Computed values

When Zr6PtBi2 (space group P-62m) is calculated with r²SCAN, the incompressibility is 117 GPa.
When Al2NiHf6 (space group No. 189) is calculated with r²SCAN, the incompressibility is 126 GPa.
When ScTe (space group No. 194) is calculated with PBEsol, the incompressibility is 72 GPa.
When V5Ge (space group Cmmm) is calculated with PBEsol, the incompressibility is 198 GPa.
We ran r2SCAN+rVV10 on AuAsI (space group No. 63) and found that its incompressibility is 32 GPa.
We ran r²SCAN on PtZnGa (space group P42/mmc) and found that its incompressibility is 127 GPa.
When Cu5LaSi3 (space group No. 62) is calculated with r²SCAN, the incompressibility is 126 GPa.
We ran r²SCAN on FeMo2B2 (space group No. 127) and found that its incompressibility is 288 GPa.
We ran r²SCAN on Zr3Zn3C (space group Fd-3m) and found that its incompressibility is 134 GPa.
We ran r²SCAN on In3AsSe3 (space group No. 25) and found that its incompressibility is 30 GPa.
When 1T'-TaTe2 is calculated with r2SCAN+D4, the incompressibility is 37 GPa.
When Sc6TeO12 (space group No. 148) is calculated with r²SCAN, the incompressibility is 178 GPa.